Calculated properties

DFT-HSE06 gives TiCa2GeO6 (I4/m, tetragonal) (remark: doubtful: the cell and its end members may not have kept one structure) an alloy formation enthalpy from the I4/mcm parent compounds CaTiO3 and CaGeO3 of -21.41 meV per atom.